DFT results

[HSE06] Ba6ScPbO2 (Fm-3m) (remark: doubtful: it includes the strain energy of another functional's geometry): Ba3ScO–Ba3PbO mixing energy (Pm-3m endmembers as reference) = 67.17 meV atom⁻¹